formula & symmetry & system & method & V/N [A^3/atom] \\
\hline
Cd2STe & P3m1 & - & Stillinger-Weber (force field) & 29.1 \\
PtSnS4 & C2/m & +1% biaxial strain in the (100) plane & PBE+D3(BJ) & 20.6 \\